Calculated properties

At the GGA-PBE level, lithium bismuth niobium oxide (Li<sub>2</sub>BiNbO<sub>6</sub>) (Amm2) shows a lattice constant a of 5.886 Å, a lattice constant b of 6.788 Å, a lattice constant c of 7.703 Å, a density of 4.443 g/cm³, a mean distance to the nearest neighbour of 1.941 Å and a mean distance from Nb to its 5 nearest neighbours of 1.961 Å.

According to GGA-PBEsol, the (010) surface of HfSiO<sub>4</sub> (hafnium(IV) silicate) (Cmmm) (slab thickness = 6.5 Å) has a surface energy of 1.10 J/m².

According to GFN1-xTB (tight binding), Cl at the S position (site 3 of 4) in W<sub>2</sub>NbS<sub>4</sub>Se<sub>2</sub> (Cm) (with 8.33% chlorine) has a density of states within about 0.4 eV of the Fermi level of 0.332 states/eV per atom.

According to GGA-PBE, Ti<sub>2</sub>CN(10-10) (R-3m) (slab thickness = 4.4 Å) has a mean distance to the nearest neighbour of 1.967 Å, a distance between the film's outermost nuclei of 3.946 Å and a shortest distance between two atoms of 1.897 Å.

According to r²SCAN, a neutral Ga-site vacancy (site 1 of 2) in scandium indium gallium nitride (Sc<sub>3</sub>InGa<sub>2</sub>N<sub>6</sub>) (P3m1) (vs. pure elements, 48 atoms/cell) has a formation energy of 5.79 eV.

At the WC level, ordered Hg<sub>0.5</sub>Zn<sub>0.5</sub>Te(11-20) (R3m) (slab thickness = 11.1 Å) shows an electron affinity of 4.12 eV.

At the PET-OMAD-S (machine-learned potential) level, TiHfCN(11-20) (R3m) (slab thickness = 6.3 Å) shows a surface energy of 3.26 J/m².

At the GGA-PBEsol level, MgHg2 (I4/mmm) shows a density of states within about 0.2 eV of the Fermi level of 0.281 states/eV per atom and a mean Fermi velocity of 10.28 10⁵ m/s.